Simulation summary

CaAgBiTe$_{3}$ (P3m1, trigonal); r2SCAN+rVV10; ΔH$_{f}$: -0.71 eV/atom
La$_{3}$Ga$_{2}$AlCr$_{2}$O$_{12}$ (I4$_{1}$/acd, tetragonal); r²SCAN; maximum local moment m$_{max}$: 2.45 Bohr magnetons; spontaneous magnetization: 0.00 T; min(E$_{non}$-FM) − E$_{FM}$: -1 meV per magnetic atom
KNb$_{3}$O$_{6}$F$_{3}$ (C2, monoclinic); GGA-PBEsol; bulk modulus: 144 GPa
LiGa2SnSb (R3m); r2SCAN+rVV10; bulk modulus: 50 GPa
SeO$_{2}$ (P6$_{3}$/m, hexagonal); r2SCAN+rVV10; calculated energy band gap: 4.40 eV
CaPdO$_{3}$ (Cmcm, orthorhombic); first-order quasi-harmonic phonons in HSE06 (with r2SCAN's k-mesh correction); V(300 K) from first-order QHA with HSE06: 11.25 Å³/atom; fraction of the positive expansion contribution compensated by NTE modes (mode Grüneisen parameter γ$_{i}$ < 0) at room temperature, calculated with HSE06: 0.00 %
GeTe$_{2}$S$_{8}$O$_{18}$F$_{6}$ (P-1, triclinic); HSE06+D3; mean atomic volume: 16.4 Å³/atom
Cs2Mg8Te9 (Pm-3m), (221) surface; r2SCAN+rVV10; specific surface energy: 0.42 J m-2
KMnFeO4 (P21/m); r2SCAN+U; rigidity modulus: 40 GPa; Young modulus: 104 GPa
Ta2WSi6 (I4/mmm), (103) surface; r2SCAN+rVV10; specific surface energy: 2.51 J m-2
ScZr3C4 (Pm-3m); GGA-PBEsol; resistivity of a square wire of width 8 nm at room temperature: 16.5 μΩ·cm
ZnBe2O3 (Imm2); r²SCAN; energy above the lowest-energy combination of other phases: 58 meV/atom